First-principles data

- InGa5Al2Se8 in P3m1: PBE+D3(BJ) electron effective mass m* 0.13 mₑ
- Zn₂InGaAl₂O₈ in #6: PBEsol+D3 electron effective mass m* 0.24 mₑ
- YSc$_7$N$_8$ in P2/m, no. 10: r2SCAN meta-GGA (remark: doubtful: the gap is so narrow that the bands may be inverted) electron effective mass m* 0.22 mₑ
- Al$_6$As$_2$PSb$_3$ in Cm, no. 8, +0.75% shear deformation between [100] and [010]: DFT (PBEsol) electron effective mass m* 0.11 mₑ
- RbScHf$_2$O$_6$ in Amm2, no. 38, under 7.5 GPa: r2SCAN meta-GGA (remark: doubtful) electron effective mass m* 2.13 mₑ
- gallium selenide (GaSe), sheet, uniaxial strain ε$_{xx}$ = +0.5%, x ∥ shortest lattice vector: GLLB-SC electron effective mass m* 0.17 mₑ
- 3C-SiC in F-43m, +1% uniaxial strain along [110]: GLLB-SC electron effective mass m* 0.31 mₑ; vs expt.: unstrained SiC (zincblende, F-43m): electron mass = 0.31 m_e
- MoAsF in R3m, no. 160: DFT-LDA electron effective mass m* 0.83 mₑ